| Crystal | Symmetry | Method | Formation energy [eV/atom] |
|---|---|---|---|
| BaMgHF$_3$ | #36 | r2SCAN+rVV10 | -3.16 |